Calculations on CaPb3Se4 (space group Cmmm) with DFT-r2SCAN (remark: without LO-TO splitting) yield a top optical phonon of 176 cm-1.
With DFT-PBEsol, we obtain for YHfInAl (space group P4mm) (remark: without LO-TO splitting) a top optical phonon of 280 cm-1.
Calculations on BaIrGe2 (space group R-3m) with DFT (LDA) (remark: without LO-TO splitting) yield a top optical phonon of 196 cm-1.
Calculations on NaICl2 (space group C2/c) with DFT-PBEsol (remark: without LO-TO splitting) yield a top optical phonon of 263 cm-1.